First-principles data

Ca2GaGe (P2_1/m) | r²SCAN | mean Bader charge (Ca): 1.36 e | mean Bader charge (Ga): -1.11 e | mean Bader charge (Ge): -1.60 e
PbGaO2Cl (P21/m) | r²SCAN+rVV10 | electrons per atom (filled shells, Pb 6s): 1.8 | band centre from the valence band top (filled shells, Pb 6s): -5.34 eV | electrons per atom (filled shells, Pb 6p): 1.0 | band centre from the valence band top (filled shells, Pb 6p): -2.47 eV | electrons per atom (filled shells, Ga 4s): 0.6 | band centre from the valence band top (filled shells, Ga 4s): -5.78 eV
Ti4AlC2Se (P-6m2) | r²SCAN | elastic constant (C11): 326 GPa | elastic constant (C12): 69.9 GPa | elastic constant (C13): 75.1 GPa | elastic constant (C33): 302 GPa | elastic constant (C44): 128 GPa
VWCr2 (Fm-3m) | r²SCAN | sizes of spin moments (with spin-orbit coupling, V): 1.03 μB | sizes of spin moments (with spin-orbit coupling, W): 0.38 μB | sizes of spin moments (with spin-orbit coupling, Cr): 1.12 μB | net spin moment (with spin-orbit coupling): 0.66 μB per formula unit
AgVS2 (P6_3/mmc) | r²SCAN | volume: 17 Å³/atom
Y4PtGa12 (Im-3m) | r²SCAN | absorption of a small sphere in water (400 to 700 nm): 12 μm²/μm³ | absorption of a small sphere in water (700 to 1350 nm): 3.7 μm²/μm³
double perovskite NaNd2IrO6 | r²SCAN | largest spin moment within a sphere without 4f moments: 0.83 μB | best other order less best altermagnet: -11 meV per magnetic atom
Cu5Zn5Ga2 (R-3m) | r²SCAN | wavelength (dip in reflectance): 570 nm | reflectance (dip in reflectance): 59 %
Mo3CoPtN (P2_13) | r²SCAN | states at Fermi level with spin-orbit coupling: 0.73 per eV per atom
ScTi2Al5 (I4/mmm) | r²SCAN (remark: metallic, and in good metals electrons carry most of the heat) | bulk over shear modulus: 1.29 | longitudinal sound speed: 7.86 km/s | transverse sound speed: 4.85 km/s | mean sound speed: 5.35 km/s | Debye temperature: 624 K | minimum lattice thermal conductivity: 1.5 W/(m K)
RbNaTl2I4 (P2/m) | r²SCAN+rVV10 | electron density of states mass: 0.52 m_e | effective density of conduction states at 300 K: 9.5e+18 per cm³ | distance to the next conduction band: 0.37 eV | hole mass: 1.1 m_e | hole density of states mass: 1.0 m_e | effective density of valence states at 300 K: 2.7e+19 per cm³
KNiPuBr6 (P-31c) | r²SCAN+U | mean Bader charge (K): 0.87 e | mean Bader charge (Ni): 1.06 e | mean Bader charge (Pu): 1.96 e | mean Bader charge (Br): -0.65 e
GdAgP4O12 (P2_1/c) | r²SCAN | field gradient Vzz (Ag): 4.45 ×10²¹ V/m² | field gradient's asymmetry (Ag): 0.60 | field gradient Vzz (Gd): 10.5 ×10²¹ V/m² | field gradient's asymmetry (Gd): 0.68 | quadrupole coupling size (Gd): 323 MHz | highest NQR line (Gd): 173 MHz
Dy2OsB6 (Pbam) | r²SCAN | mean Bader charge (Dy): 1.64 e | mean Bader charge (Os): -0.12 e | mean Bader charge (B): -0.53 e
Ba2SrAu6 (P6/mmm) | r²SCAN | elastic constant (C11): 99.0 GPa | elastic constant (C12): 70.8 GPa | elastic constant (C13): 34.7 GPa | elastic constant (C33): 50.2 GPa | elastic constant (C44): 20.9 GPa
MgInGaS4 (Imma) | r²SCAN | electrons per atom (filled shells, In 5s): 0.9 | band centre from the valence band top (filled shells, In 5s): -6.04 eV | electrons per atom (filled shells, In 5p): 1.6 | electrons per atom (filled shells, Ga 4s): 1.0 | band centre from the valence band top (filled shells, Ga 4s): -7.43 eV | electrons per atom (filled shells, Ga 4p): 1.6